Calculated properties

According to r²SCAN+rVV10, a gain peak (mostly the O-H stretch of weakly hydrogen-bonded OH bonded to Si) in the infrared difference spectrum (after less before, reacting groups only, field normal to the surface, 20 cm-1 line width) of the step O-H* + O-Si(nPr)Cl2* → (O)2Si(nPr)Cl* + HCl (earlier: Si(nPr)Cl3 binds at O-H and loses Cl as HCl) on amorphous SiO2 surface carrying 4.1 × 10¹⁴ OH/cm² (cell area 1.5 nm²) (remark: such values missed their lab check in r2SCAN+rVV10; one small patch, and a learned potential made the glass; the product may have lower forms) has a harmonic wavenumber of 3782 cm-1.